Calculated properties

We ran PBEsol ΔSCF on r²SCAN+rVV10 geometries on a Hf atom (in C6H17HfN2O; bonded to O and 2 N, and to 3 O of the surface) of the adsorbed product of the step O-Hf(NEtMe)3* + H2O → O-Hf(NEtMe)2(OH)* + HNEtMe (earlier: Hf(NEtMe)4 binds at O-H and loses NEtMe as HNEtMe) on a-HfO2 with OH coverage of 6.7 nm⁻² (areal coverage of 0.84 per square nanometer) (remark: not checked against measurements; one small patch, and a learned potential made the glass; the product may have lower forms; less sure for a transition metal in a compound) and found that its Hf 4f7/2 binding energy shift relative to Hf bonded to 4 N in gas-phase Hf(NEtMe)4 is -0.28 eV.